Simulation summary

Compound & System & Theory & Remark & C_Q(²H) [MHz] & Quadrupolar asymmetry \\
\hline
a-InGaZnO (In:Ga:Zn = 2:1:3) & H atom (of a hydroxyl; nearest O at 0.967 and 2.50 Å; its O has Zn at 2.06 Å (which has 4 O), Zn at 2.07 Å (4 O), In at 2.27 Å (5 O)) at an O vacancy holding two H (charge +2; as one H on metal and a hydroxyl; the missing O was bonded to 3 In and 1 Zn; nearest metals In at 2.1 Å, In at 2.1 Å, Zn at 2.5 Å, In at 2.6 Å and Zn at 3.2 Å) & r2SCAN meta-GGA & such values missed their lab check, which had only other elements; a learned potential made the glass & 0.300 & 0.01 \\